| crystal | space group | case | method | result |
|---|---|---|---|---|
| orthorhombic KHf2Se4 | No. 62 | - | r2SCAN+rVV10 | magnetic moment 0.0 Bohr magnetons per atom |
| tetragonal BeZnP4 | No. 78 | - | r²SCAN | bulk modulus B0 82 GPa |
| MgPdBi | P63/mmc | (10-11) surface | r2SCAN+rVV10 | γ_surf 0.3 J/m2 |
| YZr2N3 | I4/mmm | (001) surface | r²SCAN | γ_surf 1.4 J/m2 |
| Ag2CdSnS4 | I-4 | - | r2SCAN+rVV10 | volume per atom 24 Å³ per atom |
| hexagonal copper germanide | No. 194 | (10-10) face | the study of adsorption in HSE06+D4 (starting from r2SCAN's structures) | HSE06+D4 adsorption energy of sulfur -1.10 eV |
| orthorhombic PaTaC2 | No. 62 | (102) face | r²SCAN | γ_surf 2.5 J/m2 |
| Ba4Cu5Ag | P21/m | - | r²SCAN | mass density 5.58 g/cm³; signed distance to the hull of all other phases (positive above) 48 meV atom⁻¹; cohesive energy Ec 3.08 eV per atom; D(EF) 0.63 per eV per atom |
| orthorhombic W4BeB4 | No. 63 | (101) face | PBEsol | γ_surf 2.7 J/m2 |
| 2H-LiNbSe2 | No. 194 | - | r2SCAN+rVV10 | E_f -1.3 eV per atom |
| BaTiF6 | R-3 | - | r²SCAN | mass density 4.42 g/cm³; cohesive energy Ec 5.47 eV per atom |
| orthorhombic MgZnO2 | No. 59 | - | r²SCAN | splitting between the lowest and next conduction bands at the conduction band minimum 3.52 eV; minimum energy spacing between the highest and second-highest valence bands near the band edge 0.00 eV; effective hole mass mh* along the direction of smallest mass 0.71 m_0; hole effective mass in the heaviest direction 6.24 m_0; energy separation between the VBM and the opposite-spin valence band edge 0.00 eV; energy separation to the next band at the valence band maximum 0.25 eV |
| rhombohedral La2YPt2 | No. 148 | - | r²SCAN | E_f -1.1 eV per atom |
| cubic perovskite cesium magnesium trichloride | - | - | r2SCAN+rVV10 | E_f -2.3 eV per atom |
| monoclinic InAl7N8 | No. 8 | - | r²SCAN | mass density 3.92 g/cm³; signed distance to the hull of all other phases (positive above) 46 meV atom⁻¹; cohesive energy Ec 5.51 eV per atom |
| orthorhombic gallium monoxide | No. 41 | - | r²SCAN | G 49 GPa; Young's modulus of elasticity 126 GPa |